FeGeSi (space group Ima2), no spin by r²SCAN (remark: doubtful: it includes the strain energy of another functional's geometry) -> relative energy vs. the run started from ferromagnetic order 317.4 meV per Fe atom
bismuth iron oxide (space group R3c), AFM stacking of FM (0001) layers by GGA-PBEsol (remark: doubtful) -> relative energy vs. the run started from ferromagnetic order -275.5 meV per Fe atom
infinite-layer SrFeO2 (space group P4/mmm), spin-restricted by GGA-PBE (remark: doubtful) -> relative energy vs. the run started from ferromagnetic order 737.4 meV per Fe atom
iron distannide (space group I4/mcm), AFM stacking of FM (110) layers by WC (remark: doubtful: it includes the strain energy of another functional's geometry) -> relative energy vs. the run started from ferromagnetic order -30.87 meV per Fe atom
Li2Fe2PAs (space group P4mm), AFM stacking of FM (110) layers by LAK (remark: doubtful: it includes the strain energy of another functional's geometry) -> relative energy vs. the run started from ferromagnetic order -416.2 meV per Fe atom
rhombohedral LaFeO3 (space group R-3c), spins alternating (0001) planes by WC (remark: doubtful: it includes the strain energy of another functional's geometry) -> relative energy vs. the run started from ferromagnetic order 41.89 meV per Fe atom
ferric niobate (space group Cmmm), AFM stacking of FM (110) layers by LAK (remark: doubtful: it includes the strain energy of another functional's geometry) -> relative energy vs. the run started from ferromagnetic order -26.44 meV per Fe atom
ThFe2 (space group Fd-3m), spin-restricted by r²SCAN (remark: doubtful: it includes the strain energy of another functional's geometry) -> relative energy vs. the run started from ferromagnetic order 518.1 meV per Fe atom
SnFeGe (space group Ima2), spin-restricted by LDA -> relative energy vs. the run started from ferromagnetic order 168.6 meV per Fe atom
Pb2FeNbO6 (space group Pmm2), AFM stacking of FM (001) layers by r²SCAN (remark: doubtful: it includes the strain energy of another functional's geometry) -> relative energy vs. the run started from ferromagnetic order -299.1 meV per Fe atom
L12 Fe3Pd (space group Pm-3m), spins alternating (111) planes by GGA-PBE (remark: doubtful: it includes the strain energy of another functional's geometry) -> relative energy vs. the run started from ferromagnetic order 243.6 meV per Fe atom
Li4Fe4As3Bi (space group P4mm), AFM stacking of FM (100) layers by rVV10 (remark: doubtful: it includes the strain energy of another functional's geometry) -> relative energy vs. the run started from ferromagnetic order -85.55 meV per Fe atom
iron(III) tellurate (space group P42/mnm), spin-restricted by r2SCAN+rVV10 (remark: doubtful: it includes the strain energy of another functional's geometry) -> relative energy vs. the run started from ferromagnetic order 246.4 meV per Fe atom
SrFe2P4O14 (space group P-1), AFM stacking of FM (001) layers by r²SCAN (remark: doubtful: it includes the strain energy of another functional's geometry) -> relative energy vs. the run started from ferromagnetic order -22.03 meV per Fe atom
BaFe2P2I2 (space group Immm), AFM stacking of FM (001) layers by GGA-PBE (remark: doubtful: it includes the strain energy of another functional's geometry) -> relative energy vs. the run started from ferromagnetic order 7.66 meV per Fe atom
wolframite-type ferrous tungstate, spin-restricted by r²SCAN (remark: doubtful: it includes the strain energy of another functional's geometry) -> relative energy vs. the run started from ferromagnetic order 1104 meV per Fe atom